orthorhombic cobalt phosphosulfide [#29], Fe_Co defect, 1 in 8 by r2SCAN meta-GGA -> lattice constant a 5.414 Å, lattice constant b 5.436 Å, lattice constant c 5.403 Å, mean distance from the doped site to its 6 nearest neighbours 2.283 Å, change in volume per atom 0.716 %
orthorhombic Rb2Zn3S4 [#72], Se_S defect, 1 in 16 by M08-SO -> calculated widest gap near the Fermi level 5.283 eV, calculated gap between filled and empty levels 5.283 eV
Ti2Cu3Al [Cmmm] by EAM (force field) (remark: doubtful: it relaxed to a cell whose proportions differ from the given one's by over 8%) -> lowest optical phonon at the zone centre (negative if imaginary) -54.87 cm⁻¹
monoclinic ordered Mg0.2Cd0.2Zn0.6Te [#8] by HISS+SOC -> calculated smallest direct gap 2.203 eV
(1 1 0)-oriented orthorhombic Fr2Se3 surface [#36], 6.5 Å film by r2SCAN+D3(BJ) -> surface energy 0.2 J/m²
La5InTe4 [I4/m], S substituting for Te, 1 in 16 by DFT-LDA -> density of states within about 0.4 eV of the Fermi level 0.478 states/eV per atom
cubic ScZrZn2 [#225], neutral Zn_Sc defect, 32-atom cell, from the pure elements by HSE06 hybrid DFT (remark: doubtful: it includes the strain energy of another functional's geometry) -> defect formation energy 0.8 eV
(1 1 0)-oriented cubic MgLaZnIn surface [#216], 10.2 Å film by HSE06 hybrid DFT -> calculated band gap 0.0 eV
Zr6PdSe2, (10-10) slab, about 13 Å thick (on the ordered crystal's own axes), with Sn for the outermost Zr by r2SCAN meta-GGA -> density of states within about 0.2 eV of the Fermi level 0.528 states/eV per atom
(0 1 0)-oriented monoclinic OsBiSe surface [#14], 16.0 Å film by TPSS (remark: doubtful: the gap is so narrow that the bands may be crossed or inverted) -> calculated band gap 0.1 eV
triclinic BaMnP2O7 [#2] by HSE06 hybrid DFT -> calculated widest gap near the Fermi level 5.154 eV, calculated gap between filled and empty levels 5.154 eV, largest spin moment on one atom 4.394 μB
(0 1 0)-oriented monoclinic YCuSTe surface [#14], 11.0 Å film by MACE-MPA-0 (machine-learned potential) -> surface energy 0.7 J/m²
monoclinic ZrSn3Se8 [#10], freestanding sheet, 2 layers by HISS -> electron affinity 5.8 eV
(0 0 1)-oriented orthorhombic Ru2Ni surface [#63], 10.5 Å film by rVV10 -> density of states within about 0.2 eV of the Fermi level 1.242 states/eV per atom
trigonal Ag3AlGa2S6 [#157] by GGA-PBEsol -> shear modulus (Hill average) 30.42 GPa, Young's modulus (Hill average) 81.66 GPa, highest zone-centre vibration of the computed cell 396.6 cm⁻¹, energy of mixing from AgAlS2 and AgGaS2 in the P3m1 structure 1.551 meV/atom, Poisson's ratio (Hill average) 0.342, longitudinal speed of sound in a polycrystal 4.958 km/s
USi3 [Pm-3m], Hf substituting for U, 12.5% Hf by HSE06 hybrid DFT -> density of states within about 0.4 eV of the Fermi level 0.457 states/eV per atom
AgSbS2 [P-1] by GGA-PBEsol -> lattice constant a 4.336 Å, lattice constant b 6.717 Å, lattice constant c 13.06 Å
tetragonal TiNb2Ge2 [#127] by r2SCAN meta-GGA -> energy of formation -0.6 eV per atom
anti-Ruddlesden–Popper Ca4As2O by SevenNet-l3i5+D3(BJ) (machine-learned potential) -> volume 22 Å³ per atom
wadsleyite (magnesium orthosilicate), As_Si defect, 1 in 4 by r2SCAN meta-GGA -> calculated widest gap near the Fermi level 2.440 eV, calculated gap between filled and empty levels 0.868 eV [observed: undoped Mg2SiO4 (forsterite, Pnma): band gap 8.7 eV (300 K, normal-incidence specular reflectance)]
(0 1 0)-oriented monoclinic YHOSe surface [#11], 13.8 Å film by GGA-PBEsol -> electron affinity 2.5 eV
(11-20)-oriented rhombohedral Ba2AuN surface [#160], 6.0 Å film by HISS -> ionization potential 2.9 eV
chalcopyrite magnesium germanium phosphide, Bi_P defect, 5% Bi by HSE06 hybrid DFT -> lattice constant a 5.798 Å, lattice constant c 10.70 Å, mean distance from the doped site to its 4 nearest neighbours 2.722 Å, change in volume per atom 2.032 %
(1 1 0)-oriented cubic MgIrRhAl surface [#216], 10.7 Å film by r2SCAN meta-GGA (remark: doubtful) -> density of states within about 0.2 eV of the Fermi level 0.405 states/eV per atom
(0 0 1)-oriented tetragonal CaMg4Au2 surface [#136], 11.1 Å film by r2SCAN meta-GGA -> mean distance to the nearest neighbour 2.779 Å, distance between the film's outermost nuclei 8.898 Å, shortest distance between two atoms 2.681 Å
cubic YAg5 [#216], Pt_Ag defect (6-fold site), 1 in 20 by MS1 -> density of states within about 0.4 eV of the Fermi level 0.468 states/eV per atom
(1 0 0)-oriented tetragonal LaRhSn3 surface [#107], 9.5 Å film by r2SCAN+D3(BJ)-ATM+SOC (remark: doubtful: it includes the strain energy of another functional's geometry) -> surface energy 1.0 J/m²
(0 0 1)-oriented alpha-rubidium telluride surface, 10.9 Å film by WC (remark: doubtful: it includes the strain energy of another functional's geometry) -> surface energy 0.2 J/m²
trigonal Ir2HgO6 [#162], neutral Ir_i defect, 27-atom cell by GGA-PBEsol -> density of states within about 0.4 eV of the Fermi level 0.609 states/eV per atom, largest spin moment on one atom 0.000 μB
stannite Cu2HgGeS4 [#121], P_Hg defect, 1 in 4 by GGA-PBEsol (remark: doubtful) -> substitution energy 1.9 eV
orthorhombic potassium cuprate(III) [#63], (1 0 0) slab, 4.5 Å film by PET-MAD-S 1.6 (machine-learned potential) -> surface energy 0.3 J/m²
(0 0 1)-oriented orthorhombic YWN2 surface [#62], 5.2 Å film by r2SCAN meta-GGA -> work function 4.3 eV